Simulation summary

## Y₂Pt₃ZnGa₄ in P4̄m2
r2SCAN meta-GGA results
R(450 nm): 40 %
R(550 nm): 56 %
R(633 nm): 64 %
R(650 nm): 64 %